crystal  system  functional  remark  result
Si3Ge (P-4m2) with Tl on 3.12% of the Ge sites (3.8×10²⁰ cm⁻³)  ordered alloy, periodic array of neutral dopants, at the undoped r2SCAN lattice, no spin-orbit coupling  DFT-r2SCAN  not checked against measurements  E_VBM − EF (pristine host, rigid bands, equal hole concentration) 0.187 eV; N(EF) of the undoped host with rigid bands at the same hole concentration 3.4e+21 per eV per cm³
surface reaction TiF4* + SiCl3* → TiF3* + SiCl3F* on the mixed Si/Ti-terminated C54-TiSi2(131) surface (axes a < b < c)  -  RPBE//rev-vdW-DF2  further bonds break past the saddle  activation barrier with respect to the separately adsorbed reactants 1.40 eV
H-terminated Ge(110) (apart from the reaction site)  gain peak (mostly the Si-H stretch of SiH2 bonded to C and Ge) in the infrared difference spectrum (after less before, reacting groups only, field normal to the surface, 20 cm-1 line width) of the step SiH3CH3(g) → SiH2CH3* + H* (at two bonded surface atoms (bare Ge and bare Ge)), simulation cell of 1.4 nm²  r2SCAN+rVV10  not checked against measurements; the product may have lower forms  IR intensity increase ΔI per cell, as one line of the same peak height 3.9 km/mol
single Sb adatom at an A step (with a square microfacet) of Pd(111)  -  transition-state theory on r2SCAN+rVV10 with PBEsol's prefactor  this method missed its lab check on barriers; the slab's magnetism may be an artefact; only a scale, as the barrier is under 3 kT  adatom jump rate per path on the terrace at 250 °C 2.2e+11 s⁻¹; adatom jump rate per path on the terrace at 400 °C 3.6e+11 s⁻¹